crystal & system & theory & remark & result \\
\hline
(111)-oriented rock-salt MgO/BeO superlattice & 1 and 1 cation planes in turn, stress-free, space group R32 & r²SCAN+rVV10 & not checked against measurements; the rock-salt cell is probably only metastable; the structure is a saddle, not a minimum & average Mg–ligand bond length 2.036 Å; shortest bond distance involving magnesium 2.001 Å; Mg effective coordination number 5.9; greatest distance of any Mg atom from its ideal site 0.09 Å; average Be–ligand bond length 1.741 Å; shortest bond distance involving beryllium 1.627 Å \\
rutile TiO2 with 1 Mg for Ti and 1 O vacancy in 8 formula units & lowest arrangement found, (101) film clamped to the lattice of MoO2, space group P1 & r²SCAN+rVV10 & not checked against measurements; for one orientation of the dopants & average Mg–ligand bond length 2.016 Å; shortest bond distance involving magnesium 1.962 Å; Mg effective coordination number 4.9; greatest distance of any Mg atom from its ideal site 0.17 Å; average Ti–ligand bond length 1.937 Å; shortest bond distance involving titanium 1.718 Å \\
wurtzite MgO with 1 Be for Mg in 16 formula units & stress-free, space group Pm & r²SCAN+rVV10 & not checked against measurements; the wurtzite cell's phonons weren't tested & average Mg–ligand bond length 2.024 Å; Mg effective coordination number 4.9; average Be–ligand bond length 1.763 Å; Be effective coordination number 4 \\
wurtzite MgO with 8 Be for Mg in 16 formula units & lowest arrangement found, stress-free, space group Pca21 & r²SCAN+rVV10 & not checked against measurements; the wurtzite cell's phonons weren't tested & average Mg–ligand bond length 2.024 Å; Mg effective coordination number 4.5; average Be–ligand bond length 1.641 Å; Be effective coordination number 3.9 \\
rutile-type TiO2 with 1 substitutional Mg on the Ti sublattice and 1 vacancy on the O sublattice per 8-formula-unit cell & lowest-energy arrangement considered, (101) film with in-plane lattice parameters fixed to those of SnO2, SG P1 & r²SCAN+rVV10 & not checked against measurements; for one orientation of the dopants & average Mg–ligand bond length 2.021 Å; shortest bond distance involving magnesium 1.966 Å; Mg effective coordination number 4.9; greatest distance of any Mg atom from its ideal site 0.18 Å; average Ti–ligand bond length 1.933 Å; shortest bond distance involving titanium 1.722 Å \\
(110)-oriented rock-salt MgO/BeO superlattice & cation planes per layer: 3/1, stress: 0, space group: Pm & r²SCAN+rVV10 & not checked against measurements & average Mg–ligand bond length 2.084 Å; shortest bond distance involving magnesium 2.026 Å; Mg effective coordination number 5.9; greatest distance of any Mg atom from its ideal site 0.16 Å; average Be–ligand bond length 1.583 Å; shortest bond distance involving beryllium 1.575 Å \\
rock-salt MgO & stress-free, space group Fm-3m & r²SCAN+rVV10 & not checked against measurements & average Mg–ligand bond length 2.093 Å; shortest bond distance involving magnesium 2.093 Å; Mg effective coordination number 6; greatest distance of any Mg atom from its ideal site 0.00 Å; greatest distance of any O atom from its ideal site 0.00 Å \\
180° domain wall on the (21-30) plane in wurtzite MgS & IDB* wall with one kink per 2.5 unit cells, moving by kink propagation & r²SCAN+rVV10 & - & mean bond length dav of Mg away from the domain wall 2.445 Å; d_mean(Mg) at the domain wall 2.443 Å; mean Mg bond length at the transition state for domain-wall motion 2.439 Å \\